DFT results

v2-sregTM predicts that C3Si7 in Cm, #8 has a density of states within about 0.2 eV of the Fermi level of 0.103 states/eV per atom.
DFT (LDA) predicts that ordered Hf0.5Zr0.5WCN in C2/m, #12 (remark: doubtful: it includes the strain energy of another functional's geometry) has a formation energy of -0.75 eV/atom.
DFT-PBEsol gives CaAu4Ag2 in I4/mmm a formation energy of -0.34 eV/atom.
rMS-RPBEl predicts that ZnPb3S3Se in R3m, #160 (remark: doubtful: it includes the strain energy of another functional's geometry) has a formation energy of -0.35 eV/atom.
DFT-PBEsol gives AuCu4 in I4/mmm a volume of 12.6 Å³/atom.
DFT-r2SCAN predicts that CaLaBiZrO6 in R3, #146 has a hole mass (harmonic mean over directions) of 2.195 m_e and a median energy of the optical transitions of 7.587 eV.
HISS predicts that Nb2Mo5 in C2/m (+3% biaxial strain in the (001) plane) has a volume of 16.5 Å³/atom.
SCAN predicts that Hf2TiPd2Ni2Sb4 in Pm, #6 (remark: doubtful: it includes the strain energy of another functional's geometry) has a formation energy of -0.60 eV/atom.
r2SCAN+SOC predicts that PuFe2Si2 in I4/mmm (remark: not the ground state) has a net magnetic moment of 0.22 μB/atom.
DFT-PBEsol gives FeCuO3 in R-3, #148 a volume of 9.2 Å³/atom.
SCAN predicts that HfPdPtAl in F-43m has a volume of 16.0 Å³/atom.
DFT (LDA) predicts that ordered Mg0.8Zn0.2S in R3m, #160 (uniaxial strain ∥ [11-20]: +1.5%, transverse dimensions constant) has a calculated band gap of 2.58 eV.
LMBJ predicts that AgHgSI in Pmma, #51 (+2.4% (001) biaxial strain) has a mean electron effective mass of 0.37 m_e.
DFT-r2SCAN gives γ-WO3 (+1.5% (010) biaxial strain) a mean electron effective mass of 0.37 m_e. When unstrained WO3 (P21/c) is measured, the electron mass is 0.9 m_e (298 K, approximate value).
vdW-DF2 gives Mo3Co2Cu3 in R32, #155 a density of states within about 0.2 eV of the Fermi level of 0.984 states/eV per atom.
DFT-HSE06 gives NaICl2 in P63/mmc a lattice constant a of 4.441 Å, a lattice constant c of 15.48 Å, a density of 2.772 g/cm³ and a mean distance to the nearest neighbour of 2.634 Å.
DFT-r2SCAN gives CsRbPtH4 in I-4m2 (+2% uniaxial strain along [100]) an energy relative to the unstrained cell of 0.282 meV/atom and a uniaxial stress, positive in tension of 0.201 GPa.
r2SCAN+D3(BJ) predicts that GaAl4NAs4 in Imm2 (remark: doubtful: it includes the strain energy of another functional's geometry) has a formation energy of -0.56 eV/atom.
DFT-r2SCAN predicts that MoCo4Al5 in P4/mmm, #123 (-2% (100) biaxial strain) has an energy relative to the unstrained cell of 8.910 meV/atom and a mean in-plane stress, positive in tension of -5.818 GPa.
MVS gives Fe8Ag in I4/mmm, #139 a calculated band gap of 0.00 eV.
DFT-HSE06 gives SrMg5Te6 in C2/m a mean electron effective mass of 0.28 m_e.
DFT-PBEsol gives NaCdI3 in R-3, #148 a volume of 35.6 Å³/atom.
HSEsol predicts that Zr2WGe6 in C222, #21 has a calculated band gap of 0.00 eV.
r2SCAN+rVV10 predicts that MnBi2O6 in P-31m has a net magnetic moment of 0.32 μB/atom.